Simulation summary

Within LC-ωPBE-D3(BJ)/SMD//B3LYP-D4, the aqueous cleavage of the Si-O bond of Si(OSiH3)(OH)F-OSiH3 (a cluster model of SiO2) by HF (3 further explicit waters, etchant at 1 mol/L, associative path) (remark: this method missed its lab check) is found to have a Gibbs energy barrier at 25 °C (largest rise from the reactants or any minimum reached first) of 48.8 kJ/mol and a log10 of the Eyring rate per bond in s⁻¹ (25 °C, 1 mol/L of etchant) of 4.3.
the aqueous cleavage of the Si-C bond of Si(OH)3-CH2Cl (a cluster model of a low-k film, as made or after a plasma) by acid hydrolysis with H3O⁺ (3 further explicit waters, etchant at 1 mol/L, direct path with no adduct) was studied in PBE0-D3(BJ)/SMD//B3LYP-D4 (remark: this method missed its lab check; probably too high, as the hydronium must stay beside the bond), where its Gibbs energy barrier at 25 °C (largest rise from the reactants or any minimum reached first) equals 194.3 kJ/mol and its log10 of the Eyring rate per bond in s⁻¹ (25 °C, 1 mol/L of etchant) equals -21.2.
the aqueous Si(OH)2F-H + HF2⁻ reaction (Si-H bond broken) (3 further explicit waters, etchant at 1 mol/L, associative path) was studied in DLPNO-CCSD(T)/CBS//B3LYP-D4 plus ωB97M-V/SMD solvation (remark: this method missed its lab check), where its Gibbs energy barrier at 25 °C (largest rise from the reactants or any minimum reached first) equals 59.2 kJ/mol and its log10 of the Eyring rate per bond in s⁻¹ (25 °C, 1 mol/L of etchant) equals 2.4.
the aqueous oxidation of the Si-Si bond of Si(OH)-Si at a corner of a ten-atom cage cut from silicon and capped with H, as on a (111) face (a cluster model of silicon) by peracetic acid (3 further explicit waters, etchant at 1 mol/L, multistep oxidation) was studied in LC-ωPBE-D3(BJ)/SMD//B3LYP-D4 (remark: this method missed its lab check), where its Gibbs energy barrier at 25 °C (largest rise from the reactants or any minimum reached first) equals 110.2 kJ/mol and its log10 of the Eyring rate per bond in s⁻¹ (25 °C, 1 mol/L of etchant) equals -6.5.
the aqueous-phase reaction of the F⁻ ion with the hydrogen-terminated Si10 cage that cleaves the SiH2-Si bond at an edge site representing the (100) surface (3 further explicit waters, etchant at 1 mol/L, an alternative to the lowest path found, direct path with no adduct) was studied in ωB97M-V/C-PCM//B3LYP-D4 (remark: this method missed its lab check; rough, as a constrained structure stands in for a saddle), where its Gibbs energy barrier at 25 °C (largest rise from the reactants or any minimum reached first) equals 87.6 kJ/mol.
Within DLPNO-CCSD(T)/CBS//B3LYP-D4 plus ωB97M-V/SMD solvation, Si-N cleavage in SiH3-NHSiH3 (cluster model of H-rich nitride or polysilazane, water as reactant and solvent) (3 further explicit waters, in pure water, an alternative to the lowest path found, associative path) (remark: this method missed its lab check; ωB97M-V's Si-N barriers are far below those from measured etch rates) is found to have a Gibbs energy barrier at 25 °C (largest rise from the reactants or any minimum reached first) of 116.5 kJ/mol.
the oxidation by aqueous H2O2 of the Si–Si bond in silicon modeled as a Si(SiH3)(OH)2–SiH3 cluster (3 further explicit waters, etchant at 1 mol/L, multistep oxidation) was studied in LC-ωPBE-D3(BJ)/SMD//B3LYP-D4 (remark: this method missed its lab check), where its Gibbs energy barrier at 25 °C (largest rise from the reactants or any minimum reached first) equals 106.0 kJ/mol and its log10 of the Eyring rate per bond in s⁻¹ (25 °C, 1 mol/L of etchant) equals -5.8.
Within r2SCAN-D4/SMD//B3LYP-D4, the aqueous oxidation of the Ge-H bond of Ge(SiH3)2F-H (a cluster model of SiGe) by peracetic acid (3 further explicit waters, etchant at 1 mol/L, multistep oxidation) (remark: this method missed its lab check; B3LYP-D4 and ωB97M-V disagree, so the saddle may be misplaced; ωB97M-V's barriers for Ge and SiGe are far above those from measured etch rates) is found to have a Gibbs energy barrier at 25 °C (largest rise from the reactants or any minimum reached first) of 60.9 kJ/mol and a log10 of the Eyring rate per bond in s⁻¹ (25 °C, 1 mol/L of etchant) of 2.1.
Within r2SCAN-D4/SMD//B3LYP-D4, the aqueous cleavage of the Ti-N bond of Ti(OH)3-NH2 (a cluster model of the oxidised surface of a nitride of Ti) by HF2⁻ (3 further explicit waters, etchant at 1 mol/L, a path on which the metal first binds the new group) (remark: this method missed its lab check; the metal has fewer neighbors than in many solids, so may react far more easily than its film; the metal may hold too few waters; ωB97M-V's barriers on metals are below measured ones) is found to have a Gibbs energy barrier at 25 °C (largest rise from the reactants or any minimum reached first) of 22.3 kJ/mol and a log10 of the Eyring rate per bond in s⁻¹ (25 °C, 1 mol/L of etchant) of 8.9.
Within LC-ωPBE-D3(BJ)/SMD//B3LYP-D4, OH⁻-induced rupture of the Si–C bond of SiF3-CH2SiH3 (a molecular model of SiC or SiCO) in aqueous media (3 further explicit waters, etchant at 1 mol/L, associative path) (remark: this method missed its lab check) is found to have a Gibbs energy barrier at 25 °C (largest rise from the reactants or any minimum reached first) of 139.6 kJ/mol and a log10 of the Eyring rate per bond in s⁻¹ (25 °C, 1 mol/L of etchant) of -11.7.
the oxidative attack of aqueous H2O2 on the Si–Ge bond of the Si(OSiH3)2(GeH3)-GeH3 cluster used to model SiGe below its native oxide (3 further explicit waters, etchant at 1 mol/L, multistep oxidation) was studied in PBE0-D3(BJ)/SMD//B3LYP-D4 (remark: this method missed its lab check; ωB97M-V's barriers for Ge and SiGe are far above those from measured etch rates), where its Gibbs energy barrier at 25 °C (largest rise from the reactants or any minimum reached first) equals 88.3 kJ/mol and its log10 of the Eyring rate per bond in s⁻¹ (25 °C, 1 mol/L of etchant) equals -2.7.
the aqueous cleavage of the Si-Cl bond of Si(OSiH3)2(OH)-Cl (a cluster model of SiO2 with leftover Cl) by water (3 further explicit waters, in pure water, associative path) was studied in PBE0-D3(BJ)/SMD//B3LYP-D4 (remark: this method missed its lab check), where its Gibbs energy barrier at 25 °C (largest rise from the reactants or any minimum reached first) equals 47.3 kJ/mol and its log10 of the Eyring rate per bond in s⁻¹ (25 °C, in pure water) equals 4.5.
Within ωB97M-V/SMD//B3LYP-D4, the reaction of water with Si(OH)3–CH2SiH3 (model compound for SiC or SiCO) that cleaves the Si–C linkage in aqueous solution (1 further explicit water, in pure water, an alternative to the lowest path found, dissociative path) (remark: this method missed its lab check; rough, as a constrained structure stands in for a saddle) is found to have a Gibbs energy barrier at 25 °C (largest rise from the reactants or any minimum reached first) of 216.0 kJ/mol.
the aqueous cleavage of the Y-O bond of Y(OH)2(H2O)-OSi(OH)3 (a cluster model of a silicate of Y) by water (3 further explicit waters, in pure water, hydrolysis) was studied in LC-ωPBE-D3(BJ)/SMD//B3LYP-D4 (remark: this method missed its lab check; the metal has fewer neighbors than in many solids, so may react far more easily than its film; the metal may hold too few waters; ωB97M-V's barriers on metals are below measured ones; forms with a further bridge, which can be much lower, were left out), where its Gibbs energy barrier at 25 °C (largest rise from the reactants or any minimum reached first) equals 45.6 kJ/mol and its log10 of the Eyring rate per bond in s⁻¹ (25 °C, in pure water) equals 4.8.
the aqueous oxidation of the Si-Si bond of Si(OH)-Si under the dimer of a nine-atom cage cut from Si(100) and capped with H (a cluster model of silicon) by peracetic acid (3 further explicit waters, etchant at 1 mol/L, an alternative to the lowest path found, one-step oxidation) was studied in r2SCAN-D4/SMD//B3LYP-D4 (remark: this method missed its lab check), where its Gibbs energy barrier at 25 °C (largest rise from the reactants or any minimum reached first) equals 48.8 kJ/mol.
Within ωB97M-V/SMD//B3LYP-D4, the aqueous cleavage of the Ge-Si bond of GeH-Si at a corner of a ten-atom cage cut from silicon and capped with H, as on a (111) face, with Si elsewhere (a cluster model of SiGe) by OH⁻ (3 further explicit waters, etchant at 1 mol/L, direct path with no adduct) (remark: this method missed its lab check; ωB97M-V's barriers for Ge and SiGe are far above those from measured etch rates) is found to have a Gibbs energy barrier at 25 °C (largest rise from the reactants or any minimum reached first) of 128.3 kJ/mol, a log10 of the Eyring rate per bond in s⁻¹ (25 °C, 1 mol/L of etchant) of -9.7 and a log10 of the second-order Eyring rate constant per bond in L mol⁻¹ s⁻¹ (25 °C, dilute limit) of -9.7.